Relaxed structures from a DFT study of a Si vacancy near the interface of SiO2 on 4H-SiC(1-100)

They can include metastable forms and reference structures, such as a clean host or a free molecule. Learned potentials proposed many of the starting structures, and made any amorphous part.

A periodic cell (C80H4O69Si111, charge -1, net moment 3 μB), relaxed in HSE06:
264
Lattice="12.3112 0 0 0 10.0772 0 -0.1149 0.7693 25.09" pbc="T T T"
Si 7.638 5.17 0.197
C 7.778 7.071 0.208
C 1.512 7.188 0.226
C 4.624 7.511 0.159
H 3.035 10.044 0.202
Si 1.505 5.287 0.272
Si 10.766 5.144 0.368
C 10.756 7.035 0.368
Si 3.049 2.778 1.083
Si 3.063 7.762 1.128
Si 6.195 7.787 1.06
Si 0.007 2.659 1.172
Si 6.126 2.677 1.173
C 0 4.543 1.186
C 6.301 4.497 1.239
C 9.179 4.547 1.155
Si 9.233 7.754 1.208
Si 12.303 7.756 1.174
C 3.045 9.643 1.225
C 9.212 9.65 1.2
C 12.248 9.635 1.209
C 6.197 9.681 1.168
Si 9.207 2.703 1.254
C 2.872 4.599 1.295
Si 4.608 0.209 2.024
C 1.542 2.081 2.044
C 4.567 2.103 2.012
Si 1.505 0.201 2.057
Si 7.691 0.194 2.107
Si 10.743 0.188 2.108
C 7.672 2.076 2.107
C 10.765 2.082 2.093
Si -0.006 5.201 2.949
Si 6.139 5.231 2.926
Si 9.2 5.213 2.932
C -0.008 7.104 2.944
C 3.073 7.143 2.925
C 6.166 7.128 2.868
Si 3.064 5.26 2.967
C 9.225 7.11 2.962
Si 1.531 2.712 3.812
Si 4.586 2.716 3.793
Si 7.675 2.713 3.849
Si 10.762 2.707 3.845
C 4.603 4.608 3.827
C 10.749 4.595 3.832
Si 1.53 7.748 3.824
Si 7.681 7.739 3.82
Si 10.767 7.734 3.838
Si 4.62 7.76 3.783
C 1.513 9.635 3.837
C 4.612 9.647 3.813
C 1.521 4.601 3.87
C 7.678 4.602 3.851
C 7.686 9.624 3.863
C 10.753 9.623 3.867
Si -0.015 0.188 4.728
Si 3.063 0.19 4.697
Si 6.139 0.193 4.71
Si 9.221 0.186 4.74
C -0.011 2.085 4.721
C 3.061 2.085 4.705
C 6.127 2.086 4.699
C 9.222 2.082 4.736
Si 1.515 5.23 5.628
Si 4.601 5.232 5.592
Si 7.681 5.231 5.61
Si 10.753 5.228 5.603
C 1.524 7.124 5.615
C 4.611 7.13 5.579
C 7.682 7.123 5.603
C 10.761 7.119 5.617
Si -0.021 2.711 6.486
Si 3.055 2.71 6.469
Si 6.136 2.709 6.46
Si 9.225 2.71 6.499
C 3.064 4.601 6.506
C 6.133 4.597 6.478
C 9.224 4.599 6.502
C 12.279 4.6 6.513
Si -0.018 7.746 6.503
Si 3.07 7.747 6.481
Si 9.222 7.748 6.493
Si 6.145 7.75 6.474
C -0.019 9.634 6.505
C 3.059 9.636 6.482
C 6.143 9.638 6.486
C 9.227 9.635 6.512
C 4.599 2.082 7.329
C 1.51 2.083 7.361
C 7.676 2.084 7.357
C 10.765 2.091 7.404
Si 1.519 10.266 7.373
Si 4.6 10.265 7.352
Si 7.683 10.268 7.369
Si 10.764 10.27 7.397
Si 6.132 5.229 8.237
C 6.153 7.121 8.247
Si 3.063 5.227 8.284
Si 9.222 5.232 8.27
Si 12.269 5.229 8.287
C -0.029 7.122 8.292
C 3.071 7.122 8.273
C 9.222 7.125 8.273
Si 1.497 2.701 9.124
Si 4.602 2.709 9.076
Si 7.673 2.712 9.119
C 7.666 4.6 9.101
Si 4.63 7.736 9.14
Si 7.684 7.753 9.148
C 4.605 9.62 9.12
C 7.69 9.638 9.143
Si 10.763 2.717 9.186
C 1.498 4.591 9.153
C 4.617 4.598 9.171
C 10.737 4.609 9.221
Si 1.522 7.747 9.151
Si 10.74 7.752 9.183
C 1.511 9.633 9.156
C 10.767 9.642 9.178
C 3.062 2.05 9.909
C 6.118 2.074 9.955
C 9.205 2.084 10.019
Si 3.07 10.23 10.004
Si 6.137 10.268 9.986
Si 9.226 10.279 10.04
C -0.004 2.101 10.107
Si -0.013 10.274 10.081
Si 7.655 5.238 10.842
Si 1.488 5.238 10.915
C 1.525 7.129 10.931
C 4.673 7.117 10.927
C 7.687 7.138 10.932
Si 4.654 5.223 10.977
Si 10.722 5.26 11.021
C 10.717 7.154 10.992
Si 3.043 2.703 11.602
Si 6.075 2.679 11.703
C 3.039 4.59 11.738
Si 9.216 2.69 11.787
C 9.124 4.569 11.786
Si 3.117 7.699 11.768
Si -0.024 7.764 11.805
Si 6.182 7.809 11.822
C 3.082 9.571 11.788
C 6.145 9.683 11.752
C 9.228 9.7 11.829
Si -0.006 2.755 11.918
C 6.213 4.552 11.851
C -0.04 4.651 11.926
Si 9.18 7.825 11.865
C -0.011 9.629 11.879
C 1.621 2.055 12.644
C 4.521 2.097 12.583
C 7.61 2.125 12.627
Si 4.599 10.284 12.641
C 10.743 2.09 12.707
Si 1.577 10.227 12.681
Si 7.655 10.336 12.659
Si 10.768 10.295 12.78
O 8.696 4.942 13.14
O 3.285 6.925 13.22
O 12.241 7.104 13.305
Si 2.987 5.337 13.44
O 6.389 7.508 13.45
Si 7.155 4.445 13.512
O 8.974 7.571 13.495
Si 0.082 5.509 13.61
H 10.676 2.476 13.733
O 2.125 2.53 13.925
O 7.319 2.834 13.866
H 4.64 9.834 14.046
Si 3.763 2.782 14.115
O 1.563 5.252 14.183
O 1.732 9.729 14.214
O 7.615 9.73 14.173
O 3.997 4.406 14.314
Si 7.66 8.104 14.321
O 10.819 9.827 14.35
O 6.624 5.111 14.847
O 11.383 5.095 14.797
O 4.189 2.092 15.483
O 2.79 7.756 15.734
Si 1.762 9.014 15.659
O 7.656 7.826 15.911
O 0.237 8.537 15.947
Si 11.183 9.416 15.879
O 11.002 3.097 16.433
Si 11.322 4.681 16.361
Si 6.089 5.169 16.367
O 5.067 6.425 16.434
O 9.957 8.673 16.59
O 2.283 10.108 16.745
O 11.503 0.628 16.772
Si 3.982 7.539 16.825
Si 4.176 2.844 16.919
O 5.454 3.805 16.955
O 2.918 3.836 17.101
O 0.431 4.925 17.127
O 10.106 5.442 17.082
O 4.622 9.036 17.078
O 7.407 5.277 17.24
Si 8.505 8.357 17.227
Si 11.658 2.038 17.466
O 0.888 2.429 17.736
Si 3.589 10.151 17.719
O 4.178 1.571 17.923
Si 1.501 3.926 17.857
O 7.778 9.647 17.934
Si 8.777 5.531 18.003
O 3.253 7.115 18.206
O 8.664 7.142 18.319
O 10.952 2.123 18.902
O 8.844 4.365 19.138
O 3.19 9.596 19.182
O 1.769 4.351 19.377
Si 7.986 10.208 19.482
Si 3.316 8.015 19.558
O 9.55 9.784 19.631
O 7.839 1.792 19.755
O 4.787 7.766 20.154
Si 8.498 3.256 20.309
O 2.038 7.628 20.426
O 11.663 8.17 20.366
O 6.975 9.312 20.42
Si 11.213 2.166 20.506
Si 10.637 9.379 20.756
O 0.107 3.114 20.945
Si 1.163 4.338 20.889
O 11.489 0.657 21.029
O 9.836 2.779 21.082
O 0.358 5.753 21.05
Si 0.59 7.351 21.075
Si 6.075 8.085 21.071
O 6.896 6.701 21.274
O 7.735 4.201 21.418
O 2.329 4.065 21.955
O 9.651 8.982 21.961
Si 7.756 5.655 22.181
O 9.205 6.434 22.338
O 5.489 8.472 22.505
O 0.636 7.922 22.57
Si 9.357 7.884 23.076
O 2.932 9.065 23.08
Si 2.813 4.569 23.46
O 4.081 5.465 23.543
Si 1.427 8.815 23.638
Si 4.469 9.07 23.577
O 7.343 5.451 23.74
O 0.756 10.312 23.696
O 4.981 10.63 23.692
O 7.672 0.908 23.877
O 10.502 0.87 23.916
O 1.421 5.38 23.904
O 7.994 8.238 23.927
H 10.682 5.495 24.047
O 10.635 8.105 24.052
Si 11.99 1.045 24.586
Si 6.195 1.16 24.558
Si 9.085 1.212 24.628
O 2.867 3.274 24.56
O -0.099 2.657 24.792
O 6.028 2.76 24.777
O 9.1 2.829 24.847

A periodic cell (C80H4O69Si111, charge -2, net moment 2 μB), relaxed in HSE06:
264
Lattice="12.3112 0 0 0 10.0772 0 -0.1149 0.7693 25.09" pbc="T T T"
Si 7.581 5.163 0.24
C 7.778 7.069 0.23
C 1.528 7.2 0.232
C 4.634 7.499 0.17
H 3.055 10.05 0.213
Si 1.569 5.296 0.267
Si 10.776 5.145 0.37
C 10.763 7.038 0.369
Si 3.091 2.814 1.081
Si 3.085 7.766 1.136
Si 6.195 7.781 1.074
Si 0.03 2.669 1.171
Si 6.131 2.746 1.18
C 6.2 4.548 1.213
C 0.034 4.551 1.168
C 9.189 4.554 1.153
Si 0.003 7.761 1.17
Si 9.237 7.754 1.211
C 3.061 9.648 1.236
C 12.262 9.642 1.212
C 6.209 9.682 1.182
C 9.225 9.652 1.207
Si 9.214 2.714 1.258
C 2.929 4.627 1.301
Si 4.625 0.222 2.03
C 1.566 2.093 2.038
C 4.585 2.108 2.025
Si 1.523 0.214 2.056
Si 7.701 0.207 2.11
Si 10.755 0.196 2.107
C 7.684 2.082 2.11
C 10.783 2.09 2.092
Si 0.014 5.204 2.939
Si 6.14 5.22 2.882
Si 9.203 5.212 2.929
C 0.004 7.109 2.944
C 3.084 7.15 2.937
C 6.177 7.131 2.882
Si 3.088 5.262 2.97
C 9.235 7.114 2.969
Si 1.548 2.72 3.807
Si 4.599 2.725 3.794
Si 7.686 2.726 3.843
Si 10.775 2.714 3.841
C 4.616 4.611 3.845
C 10.764 4.601 3.829
Si 7.687 7.741 3.82
Si 10.777 7.737 3.834
Si 1.543 7.753 3.821
Si 4.635 7.762 3.785
C 1.524 9.642 3.84
C 4.624 9.65 3.822
C 1.535 4.608 3.877
C 7.685 4.61 3.86
C 7.699 9.629 3.87
C 10.765 9.627 3.87
Si -0.003 0.195 4.725
Si 3.075 0.196 4.697
Si 6.151 0.199 4.709
Si 9.232 0.192 4.738
C 0.003 2.09 4.723
C 3.071 2.089 4.711
C 6.141 2.091 4.706
C 9.236 2.088 4.739
Si 1.525 5.233 5.627
Si 4.614 5.235 5.593
Si 7.691 5.233 5.605
Si 10.764 5.231 5.598
C 1.532 7.129 5.62
C 4.62 7.133 5.589
C 7.693 7.127 5.611
C 10.771 7.123 5.619
Si -0.011 2.715 6.483
Si 3.065 2.715 6.467
Si 6.147 2.714 6.458
Si 9.236 2.715 6.496
C -0.023 4.604 6.518
C 3.073 4.605 6.514
C 6.145 4.601 6.488
C 9.236 4.604 6.508
Si -0.009 7.75 6.502
Si 3.08 7.75 6.481
Si 6.155 7.753 6.475
Si 9.231 7.751 6.491
C -0.009 9.638 6.508
C 3.068 9.639 6.488
C 6.153 9.641 6.492
C 9.237 9.639 6.516
C 4.609 2.086 7.334
C 1.519 2.087 7.366
C 7.687 2.088 7.362
C 10.775 2.095 7.408
Si 1.529 10.27 7.372
Si 4.609 10.268 7.351
Si 7.693 10.272 7.368
Si 10.773 10.275 7.395
Si 6.141 5.232 8.239
Si -0.035 5.232 8.286
Si 3.07 5.23 8.284
Si 9.231 5.236 8.269
C -0.021 7.126 8.296
C 3.078 7.125 8.278
C 6.161 7.124 8.254
C 9.23 7.129 8.277
Si 1.505 2.704 9.123
Si 4.61 2.712 9.075
Si 7.682 2.715 9.118
C 7.675 4.603 9.107
Si 4.637 7.738 9.14
Si 7.692 7.755 9.147
C 4.612 9.622 9.125
C 7.698 9.641 9.146
Si 10.771 2.72 9.185
C 1.504 4.594 9.159
C 4.625 4.601 9.178
C 10.744 4.612 9.228
Si 1.53 7.749 9.152
Si 10.748 7.755 9.182
C 1.518 9.636 9.159
C 10.774 9.645 9.18
C 3.07 2.052 9.913
C 6.126 2.076 9.959
C 9.213 2.087 10.024
Si 3.076 10.233 10.004
Si 6.145 10.27 9.986
Si 9.232 10.282 10.038
C 0.003 2.103 10.111
Si -0.006 10.277 10.079
Si 7.662 5.239 10.845
Si 1.492 5.24 10.916
C 1.53 7.131 10.934
C 4.677 7.118 10.932
C 7.693 7.139 10.935
Si 4.659 5.224 10.979
Si 10.727 5.262 11.023
C 10.723 7.156 10.995
Si 3.048 2.705 11.604
Si 6.08 2.68 11.704
C 3.043 4.592 11.743
Si 9.222 2.692 11.79
C 9.128 4.571 11.794
Si 3.122 7.699 11.771
Si -0.018 7.766 11.805
Si 6.187 7.81 11.822
C 3.087 9.573 11.793
C 6.15 9.684 11.755
C 9.232 9.701 11.828
Si -0.001 2.756 11.917
C 6.218 4.552 11.856
C -0.036 4.653 11.93
Si 9.185 7.826 11.864
C -0.006 9.63 11.879
C 1.625 2.057 12.645
C 4.526 2.098 12.589
C 7.615 2.125 12.631
Si 4.604 10.285 12.643
C 10.748 2.089 12.711
Si 1.579 10.229 12.681
Si 7.661 10.336 12.658
Si 10.77 10.293 12.775
O 8.698 4.941 13.15
O 3.286 6.925 13.225
O 12.246 7.107 13.306
Si 2.987 5.337 13.443
Si 7.155 4.442 13.516
O 6.393 7.506 13.451
O 8.979 7.57 13.494
Si 0.082 5.512 13.612
H 10.684 2.473 13.737
O 2.126 2.53 13.927
O 7.324 2.831 13.871
H 4.646 9.836 14.049
Si 3.764 2.782 14.119
O 1.563 5.253 14.189
O 1.725 9.737 14.218
O 7.62 9.729 14.173
O 3.994 4.407 14.322
Si 7.665 8.102 14.319
O 10.808 9.809 14.341
O 11.375 5.105 14.796
O 6.615 5.098 14.854
O 4.181 2.091 15.49
O 2.78 7.761 15.731
Si 1.75 9.016 15.66
O 7.659 7.817 15.906
O 0.228 8.525 15.94
Si 11.175 9.406 15.869
O 10.984 3.091 16.407
Si 11.297 4.678 16.355
Si 6.063 5.168 16.369
O 5.051 6.432 16.421
O 9.953 8.674 16.596
O 11.514 0.629 16.734
Si 3.967 7.542 16.827
O 2.264 10.107 16.752
Si 4.144 2.84 16.928
O 5.412 3.816 16.965
O 2.869 3.81 17.102
O 0.4 4.922 17.129
O 10.07 5.421 17.075
O 4.606 9.039 17.081
Si 8.497 8.351 17.229
O 7.373 5.28 17.251
Si 11.613 2.03 17.456
Si 3.569 10.146 17.73
O 0.827 2.435 17.785
O 4.155 1.568 17.931
Si 1.462 3.925 17.878
O 7.757 9.638 17.922
Si 8.749 5.52 18.01
O 3.237 7.11 18.201
O 8.656 7.133 18.317
O 10.84 2.068 18.857
O 8.806 4.349 19.138
O 3.168 9.583 19.186
O 1.744 4.376 19.384
Si 7.944 10.195 19.48
Si 3.288 7.999 19.565
O 9.505 9.762 19.638
O 7.776 1.779 19.738
O 4.755 7.749 20.161
Si 8.433 3.243 20.312
O 1.992 7.617 20.402
O 11.624 8.15 20.381
O 6.931 9.295 20.4
Si 11.128 2.134 20.46
O -0.007 3.132 20.822
Si 10.596 9.359 20.764
Si 1.09 4.314 20.884
O 11.452 10.72 21
O 9.761 2.728 21.071
O 0.322 5.748 21.071
Si 0.561 7.344 21.092
Si 6.045 8.066 21.08
O 6.877 6.693 21.272
O 7.693 4.196 21.42
O 2.159 3.907 21.983
O 9.616 8.975 21.973
Si 7.717 5.647 22.205
O 9.177 6.426 22.333
O 5.483 8.484 22.506
O 0.636 7.941 22.572
O 4.158 5.329 23.107
Si 9.331 7.867 23.089
O 2.942 9.071 23.085
Si 2.868 4.539 23.358
Si 1.439 8.821 23.647
Si 4.478 9.07 23.601
O 0.763 10.317 23.695
O 4.993 10.631 23.712
O 7.34 5.45 23.762
O 7.679 0.916 23.89
O 10.511 0.873 23.92
O 1.551 5.446 23.881
O 7.977 8.228 23.94
H 10.695 5.503 24.046
O 10.62 8.098 24.048
Si 12 1.051 24.589
Si 6.202 1.175 24.582
Si 9.094 1.217 24.637
O 2.929 3.322 24.557
O -0.081 2.663 24.79
O 6.043 2.771 24.801
O 9.121 2.833 24.853

A periodic cell (C80H4O69Si111, charge -3, net moment 1 μB), relaxed in HSE06:
264
Lattice="12.3112 0 0 0 10.0772 0 -0.1149 0.7693 25.09" pbc="T T T"
Si 1.613 5.322 0.25
C 7.764 7.067 0.243
C 1.537 7.216 0.235
C 4.62 7.425 0.158
H 3.058 10.062 0.231
Si 7.566 5.159 0.259
Si 10.787 5.149 0.369
C 10.764 7.042 0.37
Si 6.132 7.77 1.038
Si 3.103 2.805 1.092
C 0.059 4.56 1.147
Si 3.148 7.782 1.1
Si 0.04 2.678 1.171
Si 6.152 2.747 1.191
C 6.211 4.524 1.227
C 9.205 4.556 1.153
Si 0.014 7.766 1.16
Si 9.229 7.752 1.206
C 12.267 9.649 1.217
C 6.224 9.681 1.194
C 9.234 9.65 1.213
Si 9.221 2.718 1.263
C 2.924 4.615 1.317
C 3.05 9.665 1.257
Si 4.633 0.217 2.024
C 1.567 2.102 2.049
C 4.596 2.105 2.033
Si 1.527 0.223 2.061
Si 7.705 0.202 2.109
Si 10.76 0.198 2.106
C 7.705 2.072 2.121
C 10.795 2.094 2.095
Si 0.029 5.209 2.925
Si 6.148 5.213 2.865
Si 9.209 5.212 2.925
C 0.01 7.112 2.941
C 6.178 7.126 2.88
C 3.094 7.156 2.933
Si 3.103 5.275 2.972
C 9.24 7.113 2.97
Si 1.555 2.726 3.808
Si 4.608 2.727 3.791
Si 7.696 2.728 3.841
Si 10.784 2.716 3.84
C 4.625 4.61 3.85
C 10.778 4.603 3.826
Si 7.684 7.737 3.808
Si 10.782 7.737 3.826
Si 1.556 7.756 3.808
Si 4.644 7.758 3.775
C 1.528 9.644 3.847
C 4.631 9.649 3.828
C 1.543 4.614 3.878
C 7.697 4.611 3.868
C 7.706 9.625 3.876
C 10.772 9.628 3.874
Si 0.003 0.196 4.724
Si 3.083 0.195 4.692
Si 6.158 0.198 4.704
Si 9.236 0.192 4.734
C 0.01 2.092 4.729
C 3.078 2.09 4.715
C 6.15 2.091 4.709
C 9.246 2.088 4.745
Si 1.532 5.238 5.623
Si 4.623 5.236 5.589
Si 7.7 5.234 5.601
Si 10.773 5.233 5.591
C 1.538 7.132 5.62
C 4.627 7.133 5.594
C 7.699 7.127 5.613
C 10.778 7.125 5.62
Si -0.004 2.717 6.482
Si 3.072 2.716 6.464
Si 6.154 2.715 6.454
Si 9.244 2.717 6.494
C -0.016 4.606 6.521
C 3.08 4.606 6.517
C 6.153 4.601 6.492
C 9.247 4.605 6.511
Si -0.002 7.751 6.496
Si 3.087 7.751 6.476
Si 6.161 7.753 6.47
Si 9.236 7.752 6.485
C -0.004 9.64 6.513
C 3.074 9.64 6.491
C 6.16 9.642 6.495
C 9.244 9.64 6.519
C 4.616 2.087 7.337
Si 4.616 10.269 7.347
C 1.525 2.088 7.369
C 7.694 2.089 7.365
C 10.783 2.097 7.413
Si 1.535 10.271 7.369
Si 7.698 10.273 7.364
Si 10.779 10.276 7.393
Si 6.148 5.233 8.236
Si -0.029 5.234 8.284
Si 3.076 5.231 8.281
Si 9.238 5.237 8.267
C -0.015 7.127 8.299
C 3.083 7.126 8.281
C 6.167 7.125 8.257
C 9.236 7.13 8.278
Si 1.511 2.705 9.122
Si 4.616 2.713 9.073
Si 7.688 2.716 9.117
C 7.682 4.603 9.111
Si 1.535 7.75 9.15
Si 4.643 7.739 9.138
Si 7.698 7.755 9.145
C 4.618 9.623 9.127
C 7.703 9.642 9.148
Si 10.776 2.721 9.184
C 1.51 4.595 9.162
C 4.631 4.601 9.181
C 10.75 4.613 9.232
Si 10.753 7.756 9.18
C 1.524 9.637 9.162
C 10.78 9.646 9.183
C 3.076 2.053 9.916
C 6.131 2.077 9.961
C 9.218 2.088 10.027
Si 3.082 10.233 10.003
Si 6.15 10.271 9.984
Si 9.237 10.283 10.036
C 0.009 2.104 10.114
Si -0.001 10.277 10.078
Si 7.667 5.24 10.845
Si 1.497 5.241 10.915
C 1.535 7.131 10.937
C 4.682 7.119 10.934
C 7.698 7.14 10.937
Si 4.664 5.225 10.977
Si 10.731 5.263 11.023
C 10.728 7.157 10.997
Si 3.053 2.705 11.604
Si 6.085 2.68 11.704
C 3.047 4.593 11.746
Si 9.226 2.692 11.79
C 9.132 4.573 11.799
Si 3.126 7.7 11.771
Si -0.014 7.766 11.804
Si 6.192 7.81 11.821
C 3.091 9.573 11.796
C 6.154 9.685 11.757
C 9.235 9.702 11.828
Si 0.003 2.756 11.916
C 6.222 4.553 11.858
C -0.032 4.654 11.934
Si 9.19 7.826 11.862
C -0.002 9.631 11.88
C 1.629 2.058 12.645
C 4.53 2.1 12.593
C 7.619 2.125 12.633
Si 4.609 10.286 12.643
C 10.753 2.089 12.713
Si 1.583 10.23 12.68
Si 7.665 10.336 12.657
Si 10.773 10.292 12.773
O 8.7 4.939 13.156
O 3.29 6.926 13.227
O -0.06 7.108 13.308
Si 2.989 5.338 13.443
Si 7.157 4.442 13.517
O 6.398 7.507 13.452
O 8.983 7.57 13.495
Si 0.085 5.514 13.614
H 10.69 2.471 13.74
O 2.128 2.53 13.929
O 7.327 2.83 13.874
Si 3.765 2.783 14.122
H 4.651 9.838 14.05
O 1.566 5.255 14.192
O 1.724 9.74 14.22
O 7.625 9.729 14.174
O 3.994 4.408 14.326
Si 7.67 8.102 14.319
O 10.806 9.803 14.338
O 11.38 5.114 14.802
O 6.609 5.094 14.855
O 4.174 2.094 15.497
O 2.778 7.764 15.73
Si 1.748 9.018 15.661
O 7.664 7.816 15.905
O 0.226 8.52 15.938
Si 11.175 9.404 15.866
O 10.985 3.09 16.396
Si 11.294 4.677 16.359
Si 6.054 5.17 16.369
O 5.046 6.437 16.417
O 9.952 8.68 16.601
O 11.527 0.632 16.715
Si 3.962 7.545 16.832
O 2.259 10.109 16.753
Si 4.131 2.841 16.937
O 5.395 3.823 16.968
O 2.85 3.8 17.116
O 0.391 4.92 17.143
O 10.059 5.411 17.076
O 4.599 9.042 17.082
O 7.364 5.282 17.249
Si 8.495 8.351 17.234
Si 11.597 2.027 17.455
Si 3.561 10.143 17.738
O 0.803 2.438 17.814
O 4.148 1.566 17.935
Si 1.447 3.925 17.905
O 7.748 9.634 17.919
Si 8.739 5.514 18.015
O 3.229 7.111 18.2
O 8.655 7.129 18.315
O 10.787 2.041 18.832
O 8.787 4.339 19.135
O 3.155 9.578 19.188
O 1.736 4.382 19.405
Si 7.92 10.188 19.486
Si 3.278 7.993 19.576
O 9.483 9.756 19.644
O 7.742 1.775 19.726
O 4.743 7.743 20.16
Si 8.395 3.238 20.316
Si 11.081 2.121 20.438
O 1.971 7.607 20.389
O 11.609 8.148 20.384
O 6.908 9.288 20.393
O -0.079 3.157 20.75
Si 10.577 9.352 20.771
Si 1.043 4.307 20.895
O 11.434 10.718 20.984
O 9.718 2.7 21.065
O 0.302 5.752 21.085
Si 0.549 7.349 21.107
Si 6.02 8.067 21.105
O 6.86 6.694 21.276
O 7.669 4.198 21.416
O 2.034 3.825 22.026
O 9.6 8.97 21.977
Si 7.692 5.648 22.217
O 9.161 6.421 22.322
O 5.461 8.497 22.512
O 0.636 7.96 22.573
O 4.231 5.079 22.886
Si 9.314 7.857 23.095
O 2.949 9.086 23.084
Si 2.897 4.465 23.317
Si 1.459 8.833 23.653
Si 4.478 9.041 23.678
O 0.762 10.325 23.694
O 5.01 10.625 23.712
O 7.34 5.445 23.773
O 7.689 0.915 23.896
O 10.517 0.877 23.923
O 1.687 5.504 23.858
O 7.964 8.213 23.94
H 10.701 5.508 24.043
O 10.61 8.092 24.044
Si 12.006 1.056 24.594
Si 6.203 1.167 24.592
Si 9.098 1.217 24.645
O 2.925 3.309 24.572
O -0.074 2.669 24.792
O 6.061 2.766 24.815
O 9.135 2.833 24.859
